Computed values

Formula	Case	Method	Remark	Result
amorphous 1:3:6 indium-gallium-zinc oxide	O atom (bonded to 4 Zn; 3.05 Å from the defect) at interstitial H (charge -1; as a hydroxyl; nearest metals Ga at 2.3 Å, Zn at 2.3 Å, Zn at 2.6 Å, Zn at 2.7 Å and Zn at 2.8 Å)	r²SCAN	such values missed their lab check; a learned potential made the glass; metals trap two of the electrons, and in HSE06 such forms are almost never as stable as charge +1	¹⁷O C_Q -2.13 MHz; electric-field-gradient (EFG) asymmetry η 0.66
amorphous 2:3:1 indium-gallium-zinc oxide	O atom (bonded to 3 In and 1 Ga; to 2 In and 1 Ga without the defect; 3.74 Å from the defect) at an O vacancy (charge 0; the missing O was bonded to 2 In, 1 Ga and 1 Zn; nearest metals Zn at 1.6 Å, Ga at 1.7 Å, In at 2.4 Å, In at 2.6 Å and In at 3.5 Å)	r²SCAN	such values missed their lab check; a learned potential made the glass	¹⁷O C_Q 3.94 MHz; electric-field-gradient (EFG) asymmetry η 0.62
In-Ga-O in the amorphous phase (In:Ga at. ratio 1:2)	O atom (bonded to 1 In and 2 Ga at 1.82 to 2.15 Å), quenched, defect-free, sample ID 4	r²SCAN with semicore states	such values missed their lab check; a learned potential made the glass	¹⁷O C_Q 4.91 MHz
amorphous 1:4:1 indium-gallium-zinc oxide	O atom (bonded to 1 In and 2 Ga; 2.74 Å from the defect) at interstitial H (charge -1; as H on metal; nearest metals Ga at 1.7 Å, Ga at 1.8 Å, Ga at 2.7 Å, Ga at 2.9 Å and Zn at 3.2 Å)	LAK on r²SCAN geometries	such values missed their lab check; a learned potential made the glass; usually not the lowest form at this charge	¹⁷O C_Q 5.21 MHz
amorphous 4:1:1 indium-gallium-zinc oxide	O atom (bonded to 4 In; 3.92 Å from the defect) (the higher in coupling of 2 such) at two interstitial H from a split H2 (charge 0; as one H on metal and a hydroxyl; the metals nearest to either H are In at 1.8 Å, In at 2.6 Å, In at 2.6 Å, In at 2.6 Å and In at 2.7 Å)	r²SCAN	such values missed their lab check; a learned potential made the glass	¹⁷O C_Q 2.72 MHz; electric-field-gradient (EFG) asymmetry η 0.25
Ga-Zn-O in the amorphous phase (Ga:Zn at. ratio 1:1)	O atom (bonded to 2 Ga and 1 Zn; 2.51 Å from the defect) at an O vacancy holding one H (charge +1; as H on metal; the missing O was bonded to 1 Ga and 2 Zn; nearest metals Zn at 1.6 Å, Zn at 1.9 Å, Ga at 2.8 Å, Ga at 3.2 Å and Ga at 3.4 Å)	r²SCAN	such values missed their lab check; a learned potential made the glass; includes a lasting rearrangement of the glass	¹⁷O C_Q 4.42 MHz; electric-field-gradient (EFG) asymmetry η 0.07
amorphous Ga-Zn oxide (Ga:Zn = 1:5)	O atom (bonded to 1 Ga and 3 Zn; 3.87 Å from the defect) at an O vacancy holding one H (charge +1; as H on metal; the missing O was bonded to 1 Ga and 3 Zn; nearest metals Zn at 1.9 Å, Ga at 2.0 Å, Zn at 2.0 Å, Zn at 2.4 Å and Zn at 3.1 Å)	r²SCAN	such values missed their lab check; a learned potential made the glass	¹⁷O C_Q 2.83 MHz; electric-field-gradient (EFG) asymmetry η 0.86
Ga-Zn-O in the amorphous phase (Ga:Zn at. ratio 1:2)	O atom (bonded to 1 Ga and 3 Zn at 1.88 to 2.15 Å) (the higher in coupling of 2 such), quenched, defect-free, sample ID 3	r²SCAN with semicore states	such values missed their lab check; a learned potential made the glass	¹⁷O C_Q -2.17 MHz
amorphous In-Zn oxide (In:Zn = 1:5)	O atom (bonded to 4 Zn; 3.07 Å from the defect) at interstitial H (charge -1; as a hydroxyl; nearest metals Zn at 2.4 Å, Zn at 2.4 Å, Zn at 2.4 Å, Zn at 2.6 Å and Zn at 2.7 Å)	r²SCAN	such values missed their lab check; a learned potential made the glass; metals trap two of the electrons, and in HSE06 such forms are almost never as stable as charge +1; includes a lasting rearrangement of the glass	¹⁷O C_Q 1.31 MHz; electric-field-gradient (EFG) asymmetry η 0.64
In-Zn-O in the amorphous phase (In:Zn at. ratio 2:1)	O atom (neighbours Zn at 2.04 Å (which has 4 O), In at 2.12 Å (5 O), In at 2.31 Å (5 O); 2.66 Å from the defect) at interstitial H (charge -1; as H on metal; nearest metals In at 1.9 Å, In at 2.0 Å, In at 2.2 Å, In at 3.0 Å and Zn at 3.3 Å)	LAK on r²SCAN geometries	such values missed their lab check; a learned potential made the glass; usually not the lowest form at this charge; includes a lasting rearrangement of the glass	¹⁷O C_Q -3.22 MHz; electric-field-gradient (EFG) asymmetry η 0.78
In-Ga-O in the amorphous phase (In:Ga at. ratio 1:5)	O atom (bonded to 1 In and 2 Ga; 2.96 Å from the defect) at an O vacancy (charge 0; the missing O was bonded to 3 Ga; nearest metals Ga at 1.4 Å, Ga at 1.7 Å, Ga at 2.8 Å, Ga at 3.1 Å and Ga at 3.3 Å)	HSE06 on r²SCAN geometries	such values missed their lab check; a learned potential made the glass; includes a lasting rearrangement of the glass	¹⁷O C_Q 6.82 MHz
a-Ga2O3	O atom (bonded to 3 Ga; 2.92 Å from the defect) at an O vacancy (charge +2; the missing O was bonded to 3 Ga; nearest metals Ga at 1.4 Å, Ga at 2.0 Å, Ga at 2.3 Å, Ga at 2.7 Å and Ga at 3.3 Å)	HSE06 on r²SCAN geometries	such values missed their lab check; a learned potential made the glass	¹⁷O C_Q 5.40 MHz
amorphous In-Zn oxide (In:Zn = 5:1)	O atom (bonded to 2 In and 1 Zn at 1.90 to 2.10 Å), defect-free, quenched sample 7	LAK on r²SCAN geometries	such values missed their lab check; a learned potential made the glass	¹⁷O C_Q 5.40 MHz
amorphous In-Ga-Zn oxide (In:Ga:Zn = 1:1:4)	O atom (neighbours Zn at 1.92 Å (which has 4 O), Zn at 1.97 Å (4 O), Zn at 2.03 Å (3 O), Zn at 2.04 Å (4 O); 3.44 Å from the defect) at an O vacancy (charge 0; the missing O was bonded to 4 Zn; nearest metals Zn at 1.6 Å, Zn at 1.9 Å, Zn at 1.9 Å, Zn at 3.0 Å and In at 3.6 Å)	r²SCAN	such values missed their lab check; a learned potential made the glass; the sign means little, as η is near 1	¹⁷O C_Q -1.03 MHz; electric-field-gradient (EFG) asymmetry η 0.91
amorphous Ga-Zn oxide (Ga:Zn = 5:1)	O atom (bonded to 2 Ga and 1 Zn; 2.92 Å from the defect) at an O vacancy with one H 2.9 Å away (charge -1; as H on metal; the missing O was bonded to 3 Ga; the metals nearest to the vacant site are Ga at 1.6 Å, Ga at 1.6 Å, Ga at 2.1 Å, Ga at 3.4 Å and Ga at 3.4 Å)	HSE06 on r²SCAN geometries	such values missed their lab check; a learned potential made the glass; metals trap two of the electrons	¹⁷O C_Q 4.96 MHz
amorphous 1:2:1 indium-gallium-zinc oxide	O atom (bonded to 1 In, 2 Ga and 1 Zn at 1.88 to 2.34 Å), quenched, defect-free, sample ID 8	LAK on r²SCAN geometries	such values missed their lab check; a learned potential made the glass	¹⁷O C_Q 3.41 MHz
amorphous 5:1:6 indium-gallium-zinc oxide	O atom (bonded to 2 In and 1 Zn; 2.77 Å from the defect) at interstitial H (charge -1; as H on metal; nearest metals Zn at 1.6 Å, In at 2.0 Å, In at 3.3 Å, In at 3.3 Å and Zn at 3.4 Å)	LAK on r²SCAN geometries	such values missed their lab check; a learned potential made the glass; usually not the lowest form at this charge	¹⁷O C_Q -4.30 MHz
Ga-Zn-O in the amorphous phase (Ga:Zn at. ratio 2:1)	O atom (bonded to 3 Ga and 1 Zn at 1.84 to 2.50 Å), quenched, defect-free, sample ID 5	r²SCAN with semicore states	such values missed their lab check; a learned potential made the glass	¹⁷O C_Q 4.92 MHz
amorphous In-Ga-Zn oxide (In:Ga:Zn = 10:1:1)	O atom (bonded to 2 In, 1 Ga and 1 Zn; 2.52 Å from the defect) at interstitial H (charge -1; as H on metal; nearest metals In at 1.9 Å, In at 2.2 Å, Ga at 2.9 Å, Zn at 2.9 Å and In at 3.1 Å)	HSE06 on r²SCAN geometries	such values missed their lab check; a learned potential made the glass; usually not the lowest form at this charge	¹⁷O C_Q 2.90 MHz
amorphous 3:1:2 indium-gallium-zinc oxide	O atom (bonded to 1 In and 2 Ga; 2.67 Å from the defect) at an O vacancy holding two H (charge 0; as two H on metals; the missing O was bonded to 1 In and 2 Zn; nearest metals Zn at 2.0 Å, In at 2.0 Å, Zn at 2.3 Å, In at 3.2 Å and Ga at 3.5 Å)	LAK on r²SCAN geometries	such values missed their lab check; a learned potential made the glass	¹⁷O C_Q 4.95 MHz
low-density amorphous InGaZnO4 (5.53 g/cm³)	O atom (bonded to 2 In and 1 Ga; 3.61 Å from the defect) at interstitial H (charge +1; as a hydroxyl; nearest metals In at 2.5 Å, In at 2.6 Å, Ga at 2.9 Å, In at 3.2 Å and In at 3.5 Å)	LAK on r²SCAN geometries	such values missed their lab check; a learned potential made the glass	¹⁷O C_Q 4.21 MHz
amorphous In-Zn oxide (In:Zn = 1:1)	O atom (bonded to 3 In and 1 Zn; 3.51 Å from the defect) at interstitial H (charge -1; as a hydroxyl; nearest metals Zn at 2.3 Å, In at 2.5 Å, Zn at 2.5 Å, Zn at 2.7 Å and In at 3.0 Å)	LAK on r²SCAN geometries	such values missed their lab check; a learned potential made the glass; it may ionize in a larger cell; metals trap two of the electrons, and in HSE06 such forms are almost never as stable as charge +1; includes a lasting rearrangement of the glass	¹⁷O C_Q -2.80 MHz
In-Ga-O in the amorphous phase (In:Ga at. ratio 2:1)	O atom (bonded to 3 In and 1 Ga; 3.96 Å from the defect) at an O vacancy holding two H (charge 0; as two H on metals; the missing O was bonded to 2 In and 1 Ga; nearest metals Ga at 1.9 Å, In at 2.0 Å, In at 2.1 Å, In at 3.4 Å and In at 3.8 Å)	HSE06 on r²SCAN geometries	such values missed their lab check; a learned potential made the glass; the structure isn't a minimum in HSE06; includes a lasting rearrangement of the glass; the sign means little, as η is near 1	¹⁷O C_Q -2.49 MHz
amorphous In-Zn oxide (In:Zn = 1:3)	O atom (bonded to 4 Zn; 2.98 Å from the defect) at an O vacancy (charge +2; the missing O was bonded to 1 In and 3 Zn; nearest metals Zn at 2.4 Å, In at 2.4 Å, Zn at 2.5 Å, Zn at 2.7 Å and Zn at 2.9 Å)	LAK on r²SCAN geometries	such values missed their lab check; a learned potential made the glass	¹⁷O C_Q -1.69 MHz
amorphous In-Ga-Zn oxide (In:Ga:Zn = 1:1:2)	O atom (bonded to 2 In and 1 Ga; 2.57 Å from the defect) at an O vacancy holding one H (charge -1; as H on metal; the missing O was bonded to 1 In, 1 Ga and 2 Zn; nearest metals In at 1.7 Å, Zn at 2.1 Å, Zn at 2.2 Å, Ga at 2.6 Å and Ga at 3.5 Å)	HSE06 on r²SCAN geometries	such values missed their lab check; a learned potential made the glass; metals trap two of the electrons, and in HSE06 such forms are almost never as stable as charge +1	¹⁷O C_Q -5.40 MHz
amorphous 2:1:3 indium-gallium-zinc oxide	O atom (bonded to 4 Zn; 3.06 Å from the defect) at an O vacancy (charge 0; the missing O was bonded to 1 Ga and 3 Zn; nearest metals Ga at 1.6 Å, Zn at 1.7 Å, Zn at 1.9 Å, Zn at 2.4 Å and Zn at 3.4 Å)	HSE06 on r²SCAN geometries	such values missed their lab check; a learned potential made the glass	¹⁷O C_Q -2.63 MHz
In-Ga-O in the amorphous phase (In:Ga at. ratio 1:1)	O atom (bonded to 2 In and 1 Ga at 1.84 to 2.06 Å), quenched, defect-free, sample ID 5	LAK on r²SCAN geometries	such values missed their lab check; a learned potential made the glass	¹⁷O C_Q 4.71 MHz
In-Zn-O in the amorphous phase (In:Zn at. ratio 1:2)	O atom (bonded to 1 In and 3 Zn; 3.18 Å from the defect) at interstitial H (charge -1; as H on metal; nearest metals In at 1.9 Å, In at 2.0 Å, Zn at 2.8 Å, In at 2.9 Å and Zn at 3.1 Å)	HSE06 on r²SCAN geometries	such values missed their lab check; a learned potential made the glass; usually not the lowest form at this charge	¹⁷O C_Q 1.97 MHz
amorphous 3:1:1 indium-gallium-zinc oxide	O atom (bonded to 2 In, 1 Ga and 1 Zn; 3.85 Å from the defect) at interstitial H (charge +1; as a hydroxyl; nearest metals Zn at 2.3 Å, In at 2.6 Å, In at 2.6 Å, In at 2.6 Å and In at 3.0 Å)	HSE06 on r²SCAN geometries	such values missed their lab check; a learned potential made the glass; the structure isn't a minimum in HSE06; includes a lasting rearrangement of the glass	¹⁷O C_Q 4.10 MHz